DFT results

Compound & Symmetry & Case & Theory & Density of states within about 0.4 eV of the Fermi level [states/eV per atom] \\
\hline
Zr$_3$O & P6$_3$22 & H$_\text{O}$ center, 1 of 6 replaced & vdW-DF2 & 0.794 \\
Nb2NiAl3 & P63/mmc & neutral Al vacancy, 36-atom cell & BEEF-vdW & 0.632 \\